Simulation summary

1. La2Mg4RhAu (Amm2): r2SCAN states at the Fermi level 0.52 per eV per atom
2. monoclinic Sn<sub>4</sub>AsSe<sub>6</sub> (Cc): r2SCAN+rVV10 states at the Fermi level 0.40 per eV per atom